Task: estimate the DFT (r2SCAN) result for rhombohedral HfSi3CGe3 (R3m).
Answer: density 5.200 g/cm³, mean distance to the nearest neighbour 2.235 Å, lattice constant a 3.825 Å, lattice constant c 37.26 Å and mean distance from the Hf site to its 3 nearest neighbours 2.245 Å